Simulation summary

crystal; symmetry; case; method; result
diamond cubic elemental silicon; Fd-3m, cubic; Sb_Si-N_i complex; DFT-HSE06; "transition level above valence band (+2/+1) 0.17 eV; transition level below conduction band (+2/+1) 0.97 eV; transition level above valence band (+1/0) 0.40 eV; transition level below conduction band (+1/0) 0.75 eV"
sodium orthoplumbate (Na4PbO4); P-1, triclinic; Al_Pb defect; r²SCAN with HSE06 band edges; "transition level above valence band (0/-1) 2.19 eV; transition level below conduction band (0/-1) 0.62 eV"